1. V4W (R-3m): r2SCAN ρph(300 K) in the ab plane 21.08 μΩ cm, phonon resistivity ρph parallel to c at T = 300 K 24.23 μΩ cm, dimensionless electron–phonon coupling λel-ph 0.921, conduction-electron mean free path at 300 K 2.555 nm
2. YZr2N3 (P-3m1): r2SCAN ρph(300 K) in the ab plane 18.41 μΩ cm, phonon resistivity ρph parallel to c at T = 300 K 21.44 μΩ cm, dimensionless electron–phonon coupling λel-ph 0.628, conduction-electron mean free path at 300 K 6.384 nm
3. TaPtRhZn (I-4m2): r2SCAN ρph(300 K) in the ab plane 40.99 μΩ cm, phonon resistivity ρph parallel to c at T = 300 K 14.01 μΩ cm, dimensionless electron–phonon coupling λel-ph 0.178, conduction-electron mean free path at 300 K 18.18 nm
4. ZrZn2Ga (P4/mmm): PBEsol ρph(300 K) in the ab plane 12.10 μΩ cm, phonon resistivity ρph parallel to c at T = 300 K 15.42 μΩ cm, dimensionless electron–phonon coupling λel-ph 0.246, conduction-electron mean free path at 300 K 12.99 nm
5. SrCaRu2Ge2 (P4mm): r2SCAN (remark: doubtful) ρph(300 K) in the ab plane 45.50 μΩ cm, phonon resistivity ρph parallel to c at T = 300 K 262.8 μΩ cm, dimensionless electron–phonon coupling λel-ph 0.187, conduction-electron mean free path at 300 K 8.532 nm
6. CuRhIr2 (I-4m2, no. 119): r2SCAN ρph(300 K) in the ab plane 9.557 μΩ cm, phonon resistivity ρph parallel to c at T = 300 K 31.93 μΩ cm, dimensionless electron–phonon coupling λel-ph 0.384, conduction-electron mean free path at 300 K 5.972 nm
7. Rh2Zr (P6_3/mmc, no. 194): r2SCAN ρph(300 K) in the ab plane 37.72 μΩ cm, phonon resistivity ρph parallel to c at T = 300 K 18.99 μΩ cm, dimensionless electron–phonon coupling λel-ph 0.318, conduction-electron mean free path at 300 K 6.724 nm
8. Ta4C2PS (P-6m2, no. 187): r2SCAN ρph(300 K) in the ab plane 28.25 μΩ cm, phonon resistivity ρph parallel to c at T = 300 K 66.31 μΩ cm, dimensionless electron–phonon coupling λel-ph 0.753, conduction-electron mean free path at 300 K 4.401 nm
9. Mg5Li (P-62m), on the lattice of Mg5Zn: PBEsol ρph(300 K) in the ab plane 5.882 μΩ cm, phonon resistivity ρph parallel to c at T = 300 K 4.851 μΩ cm, dimensionless electron–phonon coupling λel-ph 0.207, conduction-electron mean free path at 300 K 24.46 nm
10. Rh2ScCa (P4/mmm, no. 123): r2SCAN ρph(300 K) in the ab plane 3.399 μΩ cm, phonon resistivity ρph parallel to c at T = 300 K 3.753 μΩ cm, dimensionless electron–phonon coupling λel-ph 0.100, conduction-electron mean free path at 300 K 37.14 nm
11. AlRuNb6C4 (P-6m2, no. 187): r2SCAN ρph(300 K) in the ab plane 68.47 μΩ cm, phonon resistivity ρph parallel to c at T = 300 K 146.9 μΩ cm, dimensionless electron–phonon coupling λel-ph 0.794, conduction-electron mean free path at 300 K 2.988 nm
12. MoTiZrN3 (P312, no. 149): r2SCAN ρph(300 K) in the ab plane 62.78 μΩ cm, phonon resistivity ρph parallel to c at T = 300 K 75.57 μΩ cm, dimensionless electron–phonon coupling λel-ph 0.534, conduction-electron mean free path at 300 K 2.896 nm